formula  symmetry  case  functional  remark  calculated band gap [eV]
ZrSiC$_{2}$  P6$_{3}$mc  -  MS-PBEl  -  0.9
V$_{6}$RuCo intermetallic  Pm$\bar{3}$  -  r2SCAN+rVV10  -  0.0
Zn$_{2}$BeSe$_{2}$Te  P3m1  -  r²SCAN  -  1.9
PbTiO3  Imma  -  r²SCAN  -  2.0
thallium magnesium indium chloride (TlMgInCl$_{6}$)  P312  -  DD-r2SCANH  -  6.3
lead mercury sulfide (PbHg$_{2}$S$_{3}$)  Cc  -  AM05  doubtful: the cell's symmetry or starting geometry may have kept it from a lower structure  1.0
AuAg$_{2}$ intermetallic  C2/m  (001) in-plane biaxial strain of -0.75%  PBEsol  -  0.0
gallium aluminum arsenide (GaAl$_{2}$As$_{3}$)  I$\bar{4}$m2  -  B1WC  -  2.1
Fe3GaPb2  P6/mmm  -  r²SCAN  -  0.0
Tl$_{2}$Al$_{3}$P$_{3}$S$_{3}$  Pm  -  optB88-vdW  -  0.8
indium gallium phosphide (InGa$_{3}$P$_{4}$)  Amm2  same cell size and shape as InGa$_{3}$As$_{4}$  r2SCAN0  -  2.2
zinc cadmium phosphide (ZnCdP$_{4}$)  Pc  +1.5% [010]/[001] shear strain  HISS  -  2.4
barium indium oxide (Ba$_{3}$InO)  Pm$\bar{3}$m  (001) in-plane biaxial strain of +3%  PBEsol  -  0.0
Ge$_{2}$STe  Cm  -  LDA  -  0.5
magnesium niobium nitride (Mg$_{2}$NbN$_{3}$)  C2/c  -  DD-r2SCANH  -  2.8
LiVSe3  Cm  -  r2SCANh  -  1.3